Computed values

r²SCAN+rVV10 predicts that Cs₂TcI₄Cl₂ (I4/mmm) has a formation energy of -1.24 eV/atom.